F2 Li1 Mn3 S4 (P-3m1), Cl replacing S (3-fold site), 1 out of 12 by HSE06 => mean density of states in a window of roughly ±0.4 eV centred on E$_{F}$ 0.200 states/eV per atom, spin polarization near the Fermi level 100 %, total spin moment per cell 37 Bohr magnetons, largest on-site spin moment 4.314 Bohr magnetons
Ti5In (P-62m) by GGA-PBEsol => mean density of states in a window of roughly ±0.4 eV centred on E$_{F}$ 1.181 states/eV per atom
Ga1 N1 Sc2 Y1 (P4/mmm), neutral antisite Y on the Sc sublattice, 30-site supercell by HISS => mean density of states in a window of roughly ±0.4 eV centred on E$_{F}$ 0.392 states/eV per atom
Zr6AuSn2 (P31m), neutral Sn-on-Zr antisite (4-fold site), 27-atom cell by rMS-RPBEl => mean density of states in a window of roughly ±0.4 eV centred on E$_{F}$ 0.849 states/eV per atom